PET-OMAD-S (machine-learned potential) gives 2H-SiC (P63mc) (started as wurtzite) a relative total energy (R3m phase taken as zero) of 4.24 meV/atom.